crystal  symmetry  case  functional  result
delafossite ScCuO2  R-3m  +2.4% uniaxial strain along [0001], other dimensions held  DFT (PBE)  ΔE vs. the undeformed cell 7.566 meV atom⁻¹
S  P3$_{1}$21  +2.4% biaxial strain in the (11-20) plane, other dimensions held  PBE+D3(BJ)  ΔE vs. the undeformed cell 6.287 meV atom⁻¹; mean in-plane stress σ$_{∥}$ (positive = tensile) 1.784 GPa
6H-SiC  -  +3% biaxial strain in the (0001) plane  MEAM (force field)  ΔE vs. the undeformed cell 32.22 meV atom⁻¹; mean in-plane stress σ$_{∥}$ (positive = tensile) 15.81 GPa
zinc-blende GaN  -  +2.25% uniaxial strain along [111], other dimensions held  r2SCAN+D3(BJ)  ΔE vs. the undeformed cell 7.163 meV atom⁻¹; tension-positive uniaxial stress 9.245 GPa
BaCaMg4As4  P2/m  -1.6% biaxial strain in the (001) plane  DFT (PBEsol)  ΔE vs. the undeformed cell 4.277 meV atom⁻¹; mean in-plane stress σ$_{∥}$ (positive = tensile) -1.745 GPa
cubic Cs$_{2}$AgSbBr$_{6}$  -  -1% biaxial strain in the (001) plane  r2SCAN meta-GGA  ΔE vs. the undeformed cell 1.181 meV atom⁻¹; mean in-plane stress σ$_{∥}$ (positive = tensile) -0.513 GPa
ordered HgSe$_{0.2}$Te$_{0.8}$  Cm  +1% biaxial strain in the (001) plane, other dimensions held  Stillinger-Weber (force field)  ΔE vs. the undeformed cell 1.898 meV atom⁻¹; mean in-plane stress σ$_{∥}$ (positive = tensile) 0.932 GPa
GaAlO$_{3}$  Cm  +1.5% biaxial strain in the (001) plane, other dimensions held  DFT (PBEsol)  ΔE vs. the undeformed cell 5.294 meV atom⁻¹; mean in-plane stress σ$_{∥}$ (positive = tensile) 5.985 GPa
Ti$_{3}$Co$_{3}$Ge$_{2}$Si  P-6  +1.5% biaxial strain in the (10-10) plane, other dimensions held  MACE-MPA-0 (machine-learned potential)  ΔE vs. the undeformed cell 7.395 meV atom⁻¹; mean in-plane stress σ$_{∥}$ (positive = tensile) 5.595 GPa
4H-ZnS  -  +3.6% biaxial strain in the (0001) plane  SevenNet-0 (machine-learned potential)  ΔE vs. the undeformed cell 21.40 meV atom⁻¹; mean in-plane stress σ$_{∥}$ (positive = tensile) 4.483 GPa
ordered Ta$_{0.4}$Nb$_{0.6}$C  R-3m  -1% biaxial strain in the (0001) plane  PET-OMat-S (machine-learned potential)  ΔE vs. the undeformed cell 3.540 meV atom⁻¹; mean in-plane stress σ$_{∥}$ (positive = tensile) -5.055 GPa
K2RuCl3Br3  R3m, No. 160  +1% (0001) biaxial strain  PET-OMat-S (machine-learned potential)  ΔE vs. the undeformed cell 0.393 meV atom⁻¹; mean in-plane stress σ$_{∥}$ (positive = tensile) 0.202 GPa
HfZrTi2O8  Cm  -1% uniaxial strain along [010]  DFT (PBEsol)  ΔE vs. the undeformed cell 0.846 meV atom⁻¹; tension-positive uniaxial stress -2.084 GPa
Fe$_{2}$Co  Fmmm  +1.5% biaxial strain in the (010) plane  MEAM (force field)  ΔE vs. the undeformed cell 6.041 meV atom⁻¹; mean in-plane stress σ$_{∥}$ (positive = tensile) 5.416 GPa
BaPbHf$_{2}$O$_{6}$  P4/mmm  -0.8% biaxial strain in the (001) plane  DFT (PBE)  ΔE vs. the undeformed cell 2.065 meV atom⁻¹; mean in-plane stress σ$_{∥}$ (positive = tensile) -2.903 GPa
ordered Sn$_{0.5}$Ge$_{0.5}$O$_{2}$  I4$_{1}$md  -1.5% biaxial strain in the (001) plane  rigid-ion Morse (force field)  ΔE vs. the undeformed cell 6.958 meV atom⁻¹; mean in-plane stress σ$_{∥}$ (positive = tensile) -7.150 GPa
Fe$_{5}$Co$_{3}$B$_{4}$  Cm  -0.8% biaxial strain in the (010) plane  MACE-MPA-0 (machine-learned potential)  ΔE vs. the undeformed cell 1.717 meV atom⁻¹; mean in-plane stress σ$_{∥}$ (positive = tensile) -3.919 GPa
ordered PbS$_{0.5}$Se$_{0.5}$  -  atomically thin sheet, +4% uniaxial strain along a shortest lattice vector, other dimensions held  MACE-MPA-0 (machine-learned potential)  ΔE vs. the undeformed cell 9.157 meV atom⁻¹; 2D uniaxial stress σ (positive in tension) 1.479 N/m
rutile SnO$_{2}$  P4$_{2}$/mnm  -2.4% biaxial strain in the (110) plane  DFT (PBEsol)  ΔE vs. the undeformed cell 24.68 meV atom⁻¹; mean in-plane stress σ$_{∥}$ (positive = tensile) -14.08 GPa
TiO2  P3121  +2% biaxial strain in the (0001) plane, other dimensions held  DFT (PBEsol)  ΔE vs. the undeformed cell 7.035 meV atom⁻¹; mean in-plane stress σ$_{∥}$ (positive = tensile) 3.140 GPa
β-Si3N4  P63/m  -1.5% biaxial strain in the (0001) plane  DFT (PBE)  ΔE vs. the undeformed cell 8.173 meV atom⁻¹; mean in-plane stress σ$_{∥}$ (positive = tensile) -8.316 GPa
ordered Mg$_{2}$Hf$_{0.5}$Ti$_{0.5}$O$_{4}$  P222$_{1}$  +2.4% biaxial strain in the (001) plane  SevenNet-0 (machine-learned potential)  ΔE vs. the undeformed cell 7.507 meV atom⁻¹; mean in-plane stress σ$_{∥}$ (positive = tensile) 4.247 GPa
Ga2Al2As3Bi  Pm  +3% biaxial strain in the (001) plane  PET-OMat-S (machine-learned potential)  ΔE vs. the undeformed cell 16.64 meV atom⁻¹; mean in-plane stress σ$_{∥}$ (positive = tensile) 3.225 GPa
GeS  R3m  -1% biaxial strain in the (0001) plane  DFT-LDA  ΔE vs. the undeformed cell 1.789 meV atom⁻¹; mean in-plane stress σ$_{∥}$ (positive = tensile) -1.322 GPa